[DFT (PBE)] orthorhombic Lu3Ni2Ge2 (Pbcm): volume = 18.5 Å³ per atom